Simulation summary

MnGa₄ (Im3̄m), +4.5% shear, axes [110] and [001] / DFT-r2SCAN (remark: not the ground state) / mean distance to the nearest neighbour: 2.392 Å / shortest distance from Ga to its first shell of neighbours: 2.351 Å / longest distance from Ga to its first shell of neighbours: 2.453 Å
ordered Ba₀.₅Ca₀.₅Mn₂Sb₂ (Pm), at the lattice parameters of BaCaMn₄Bi₄ / DFT-PBEsol / mean distance to the nearest neighbour: 2.831 Å / mean distance from the Sb site to its first shell of neighbours: 2.761 Å
Mg₂GaVO₆ (R3), at the lattice parameters of Mg₂InVO₆ / DFT-PBEsol / mean distance to the nearest neighbour: 1.883 Å / mean distance from the Ga site to its 3 nearest neighbours: 1.896 Å
Ba₂Zn₂PSbO (Cm), at the lattice parameters of Ba₂Zn₂PAsO / DFT-HSE06 / mean distance to the nearest neighbour: 2.386 Å / mean distance from the Sb site to its 3 nearest neighbours: 2.664 Å